Calculated properties

1. Ta<sub>2</sub>W<sub>5</sub> (#166): OFR2 N(E) within ~0.2 eV of E<sub>F</sub> 0.374 states/eV per atom
2. Li<sub>3</sub>In (#139): PBEsol N(E) within ~0.2 eV of E<sub>F</sub> 0.395 states/eV per atom, mean magnitude of the group velocity on the Fermi surface 8.479 10⁵ m/s, Hill-averaged shear modulus G<sub>H</sub> 15.64 GPa, Young's modulus E in the Hill approximation 39.17 GPa, VRH Poisson's ratio 0.252, polycrystalline longitudinal elastic wave velocity v<sub>l</sub> 3.858 km s⁻¹
3. Sc<sub>2</sub>Au<sub>2</sub>Cd<sub>3</sub> (#166), biaxially strained by -3.6% in the (0001) plane: AM05 N(E) within ~0.2 eV of E<sub>F</sub> 0.505 states/eV per atom
4. HfTiN2 (Pmmn): PBEsol N(E) within ~0.2 eV of E<sub>F</sub> 0.355 states/eV per atom
5. Ni<sub>2</sub>AuAl<sub>4</sub> (#166): SOGGA N(E) within ~0.2 eV of E<sub>F</sub> 0.443 states/eV per atom
6. CrMo<sub>3</sub>C<sub>2</sub>N<sub>2</sub> (#187): revTPSS N(E) within ~0.2 eV of E<sub>F</sub> 0.382 states/eV per atom
7. MoCr<sub>3</sub> (#63): optB86b-vdW+SOC N(E) within ~0.2 eV of E<sub>F</sub> 0.773 states/eV per atom
8. Ru<sub>2</sub>Al<sub>3</sub> (#139), uniaxially strained by -0.75% along [100]: rSCAN (remark: doubtful: the average over energy may be far from the value at the Fermi level itself, and can even change the other way) N(E) within ~0.2 eV of E<sub>F</sub> 0.235 states/eV per atom
9. Ti<sub>3</sub>Ta<sub>2</sub>NbGe<sub>4</sub> (#38): SOGGA N(E) within ~0.2 eV of E<sub>F</sub> 0.358 states/eV per atom
10. Ta2Zn (Fmmm), -1% uniaxial strain along [010]: PBEsol N(E) within ~0.2 eV of E<sub>F</sub> 0.795 states/eV per atom, mean magnitude of the group velocity on the Fermi surface 4.525 10⁵ m/s, strain energy 0.892 meV atom⁻¹, uniaxial normal stress (compression negative) -1.724 GPa
11. MnAu3Ga (P21/m), spins ferromagnetic: HSE06 N(E) within ~0.2 eV of E<sub>F</sub> 0.238 states/eV per atom, spin polarization near the Fermi level -1.74 %, maximum local spin moment 4.514 μB
12. TiNi6As (P4/mmm), on the lattice of TiNi6Sb: r2SCAN N(E) within ~0.2 eV of E<sub>F</sub> 0.599 states/eV per atom
13. W<sub>6</sub>NiGa (#200), (110)-plane biaxial strain: +3.6%, cell clamped out of plane: LAK N(E) within ~0.2 eV of E<sub>F</sub> 0.586 states/eV per atom
14. Ni<sub>2</sub>Cu (#164), biaxially strained by -0.75% in the (0001) plane: revTPSS (remark: doubtful: the cell isn't fully relaxed) N(E) within ~0.2 eV of E<sub>F</sub> 1.196 states/eV per atom, mean magnitude of the group velocity on the Fermi surface 2.781 10⁵ m/s, spin polarization near the Fermi level -67.74 %, maximum local spin moment 0.482 μB, strain energy 2.298 meV atom⁻¹, mean biaxial stress (tension positive) -5.302 GPa
15. CaMgZnSi<sub>2</sub> (#119), with the lattice vectors of CaAgZnSi<sub>2</sub>: PBEsol N(E) within ~0.2 eV of E<sub>F</sub> 0.316 states/eV per atom, Hill-averaged shear modulus G<sub>H</sub> 40.38 GPa, Young's modulus E in the Hill approximation 104.4 GPa, elastic stiffness constant C<sub>11</sub> 129.0 GPa, elastic stiffness constant C<sub>12</sub> 50.34 GPa, elastic stiffness constant C<sub>13</sub> 61.01 GPa
16. MoPt<sub>2</sub> (#71): MS-PBEl N(E) within ~0.2 eV of E<sub>F</sub> 0.576 states/eV per atom, mean magnitude of the group velocity on the Fermi surface 5.648 10⁵ m/s
17. Ni<sub>3</sub>Cd (#139): WC N(E) within ~0.2 eV of E<sub>F</sub> 1.346 states/eV per atom, mean magnitude of the group velocity on the Fermi surface 1.817 10⁵ m/s, spin polarization near the Fermi level -57.55 %, maximum local spin moment 0.402 μB
18. AsP<sub>3</sub> (#160), biaxially strained by -0.75% in the (0001) plane: HSE06+D3(BJ) N(E) within ~0.2 eV of E<sub>F</sub> 0.109 states/eV per atom
19. Cu<sub>3</sub>Pb (#59): LDA N(E) within ~0.2 eV of E<sub>F</sub> 0.299 states/eV per atom
20. TiRuNi<sub>3</sub>Al<sub>3</sub> (#38): r2SCAN N(E) within ~0.2 eV of E<sub>F</sub> 0.600 states/eV per atom
21. MoRu<sub>2</sub> (#12), uniaxially strained by +2% along [100]: r2SCAN+rVV10 N(E) within ~0.2 eV of E<sub>F</sub> 0.794 states/eV per atom
22. TaPt<sub>2</sub>Ni (#139), under uniaxial strain of +3% in the [001] direction, other dimensions fixed: PBEsol N(E) within ~0.2 eV of E<sub>F</sub> 0.420 states/eV per atom, mean magnitude of the group velocity on the Fermi surface 4.925 10⁵ m/s, strain energy 15.81 meV atom⁻¹, uniaxial normal stress (compression negative) 11.63 GPa
23. SnSiTe<sub>3</sub> (#162), (0001)-plane biaxial strain: +1.5%, cell clamped out of plane: mTASK N(E) within ~0.2 eV of E<sub>F</sub> 0.372 states/eV per atom
24. CoNiAl<sub>2</sub> (#51), biaxially strained by -1% in the (010) plane: r2SCAN N(E) within ~0.2 eV of E<sub>F</sub> 0.577 states/eV per atom, strain energy 1.619 meV atom⁻¹, mean biaxial stress (tension positive) -2.338 GPa